SiBr$_{3}$* → SiBr$_{2}$* + Br* on Si-terminated HfSi(210) (b < c < a) / harmonic transition-state theory on optB88-vdW//rev-vdW-DF2 (remark: the same calculation in rev-vdW-DF2 missed its lab check on barriers) / base-10 logarithm of the forward reaction rate constant in s⁻¹ at 200 °C: 12.2 / base-10 logarithm of the forward reaction rate constant in s⁻¹ at 300 °C: 12.2 / base-10 logarithm of the forward reaction rate constant in s⁻¹ at 400 °C: 12.3 / lg(k$_{rev}$/s⁻¹) at 300 °C, site-normalised, unit coverages: 8.1
the reaction SiH3CH3* → CH3* + SiH3* on Si-terminated NbSi2(10-12) precovered with 16.3 F per nm², 1.53 nm² cell / harmonic transition-state theory on optB88-vdW//rev-vdW-DF2 (remark: the same calculation in rev-vdW-DF2 missed its lab check on clean surfaces' barriers; the surface itself rearranges; it may split as it lands; the layer has a lower arrangement that the search missed; the layer rearranges into a higher form than its reference, and a lower one may exist; may include a further rebuilding of the surface; a lower path, on which other bonds change too, may exist) / base-10 logarithm of the forward reaction rate constant in s⁻¹ at 200 °C: -39.5 / base-10 logarithm of the forward reaction rate constant in s⁻¹ at 300 °C: -30.7 / base-10 logarithm of the forward reaction rate constant in s⁻¹ at 400 °C: -24.5
dissociation of adsorbed SiHOCH(CH$_{3}$)$_{2}$ into adsorbed CH$_{3}$CH(CH$_{3}$)O and SiH on Si/Ti-terminated C54-TiSi$_{2}$(131) (axis setting a < b < c) / harmonic transition-state theory on RPBE//rev-vdW-DF2 / base-10 logarithm of the forward reaction rate constant in s⁻¹ at 200 °C: 11.9 / base-10 logarithm of the forward reaction rate constant in s⁻¹ at 300 °C: 12.0 / base-10 logarithm of the forward reaction rate constant in s⁻¹ at 400 °C: 12.1 / lg(k$_{rev}$/s⁻¹) at 300 °C, site-normalised, unit coverages: 7.2
the reaction AlHCl* → AlCl* + H* on Al/Cu-terminated η2-CuAl(001) (axes b < c < a) / harmonic transition-state theory on optB88-vdW//rev-vdW-DF2 (remark: the same calculation in rev-vdW-DF2 missed its lab check on barriers) / base-10 logarithm of the forward reaction rate constant in s⁻¹ at 200 °C: 4.8 / base-10 logarithm of the forward reaction rate constant in s⁻¹ at 300 °C: 6.2 / base-10 logarithm of the forward reaction rate constant in s⁻¹ at 400 °C: 7.2 / lg(k$_{rev}$/s⁻¹) at 300 °C, site-normalised, unit coverages: 7.7